{"compound": "tetragonal RuCuTi2", "space_group": "P4/mmm, #123", "method": "r2SCAN", "density of states within about 0.2 eV of the Fermi level [states/eV per atom]": 0.908, "mean Fermi velocity [10⁵ m/s]": 2.826, "shear modulus (Hill average) [GPa]": 70.82, "Young's modulus (Hill average) [GPa]": 187.8, "elastic constant C11 [GPa]": 291.2, "elastic constant C12 [GPa]": 139.5}